DFT results

[r²SCAN] Pa₃Ni₂S₂ (R3̄m): net magnetization = 0.00 Bohr magnetons per atom